Computed values

Q: What does DFT (r2SCAN) give for Ca₄Co₃In₁₆ in P4/mmm, No. 123?
A: The PDOS(EF) of calcium 3d orbitals per eV per atom of Ca is 0.36, the PDOS(EF) of cobalt 3d orbitals per eV per atom of Co is 0.85, the PDOS(EF) of indium 5s orbitals per eV per atom of In is 0.044 and the PDOS(EF) of indium 5p orbitals per eV per atom of In is 0.28.

Task: estimate the DFT (r2SCAN) result for TaFeP in Pnma.
Answer: PDOS(EF) of tantalum 5d orbitals per eV per atom of Ta 0.24, PDOS(EF) of iron 3d orbitals per eV per atom of Fe 0.40 and PDOS(EF) of phosphorus 3p orbitals per eV per atom of P 0.022

Task: estimate the DFT (r2SCAN) result for MoNi₁₅Zn₄ in P4/mmm, No. 123.
Answer: PDOS(EF) of molybdenum 4d orbitals per eV per atom of Mo 0.68, PDOS(EF) of nickel 3d orbitals per eV per atom of Ni 0.63 and PDOS(EF) of zinc 3d orbitals per eV per atom of Zn 0.018

Q: What does r²SCAN+U give for Ni₂CoFe₃(PO₄)₆ in R3, No. 146?
A: The PDOS(EF) of nickel 3d orbitals per eV per atom of Ni is 0.13, the PDOS(EF) of cobalt 3d orbitals per eV per atom of Co is 0.25, the PDOS(EF) of iron 3d orbitals per eV per atom of Fe is 0.28, the PDOS(EF) of phosphorus 3p orbitals per eV per atom of P is 0.006 and the PDOS(EF) of oxygen 2p orbitals per eV per atom of O is 0.54.